Calculated properties

ZnTe (P42/mnm, No. 136), (100) surface, film thickness 11.1 Å
functional: PBEsol
surface energy: 0.20 J/m2
lab value: ZnTe (F-43m): surface energy = 0.56 J/m² ((110) face, fracture energy, fracture experiments)

LaTiSnO6 (I-4, No. 82)
functional: LDA+U
density of states within about 0.4 eV of the Fermi level: 0.678 states/eV per atom

SrZn3 (R-3m), (11-20) surface, 8.6 Å film
functional: r2SCAN+SOC
density of states within about 0.2 eV of the Fermi level: 0.457 states/eV per atom

1T-TaS2 (P-3m1, No. 164), O-for-S substitution, with 5.56% oxygen
functional: rVV10
remark: doubtful: the cells may differ in a second way, such as a distortion that only some of them made, so their differences needn't come from the stated change
density of states within about 0.4 eV of the Fermi level: 0.419 states/eV per atom